Computed values

Task: estimate the DFT-HSE06 result for the (101) surface of Ti3Zn2Ga (P4/mmm) (8.1 Å film) (remark: doubtful: it includes the strain energy of another functional's geometry).
Answer: surface formation energy 2.11 J/m²

Task: estimate the TM result for a (100)-oriented Ga5P2As2Sb surface (C2, no. 5) (4.5 Å thick film) (remark: doubtful: it includes the strain energy of another functional's geometry).
Answer: surface formation energy 1.20 J/m²